Calculated properties

DFT (PBE) gives a neutral native Si interstitial (Si_{i}) in CaZn2Si2 (calcium zinc silicide) (Imm2) (simulation box of 25 atoms) an average DOS within approximately ±0.4 eV of the Fermi level of 0.275 states/eV per atom.
BLYP gives TiV3O8 (titanium vanadium oxide) (C2/m) an average DOS within approximately ±0.4 eV of the Fermi level of 0.489 states/eV per atom, an electron spin polarization in an energy window around E_F of 87.29 % and a highest spin magnetic moment among all atomic sites of 0.976 μB.
r2SCAN meta-GGA gives Si4GeC3 (P-43m) (remark: doubtful) an average DOS within approximately ±0.4 eV of the Fermi level of 0.094 states/eV per atom.
DFT (PBEsol) gives ordered Mg0.75Zn0.25Te0.5Se0.5 (Cmmm) an average DOS within approximately ±0.4 eV of the Fermi level of 0.160 states/eV per atom and a mixing energy relative to Mg3ZnTe4 and Mg3ZnSe4 in the Cmmm structure of 31.75 meV/atom.
DFT (PBEsol) gives antiperovskite Sc3AlC (Pm-3m) an average DOS within approximately ±0.4 eV of the Fermi level of 0.373 states/eV per atom.
rSCAN gives a neutral Zr-on-Fe antisite defect (Zr_{Fe}) in cubic Laves phase ZrFe2 (simulation box of 24 atoms) an average DOS within approximately ±0.4 eV of the Fermi level of 0.655 states/eV per atom, an electron spin polarization in an energy window around E_F of -0.80 %, a net spin magnetization integrated over the cell of 24.22 μB and a highest spin magnetic moment among all atomic sites of 2.195 μB.
DFT (PBEsol) predicts that the (010) face of MnP-type platinum monogermanide (Pnma) (3.7-Å-thick slab) has an average DOS within approximately ±0.4 eV of the Fermi level of 0.344 states/eV per atom.
r2SCAN meta-GGA predicts that a neutral Ti monovacancy (V_{Ti}) (next to 6 C) in Ti2CN (R-3m) (simulation box of 32 atoms) has an average DOS within approximately ±0.4 eV of the Fermi level of 0.263 states/eV per atom.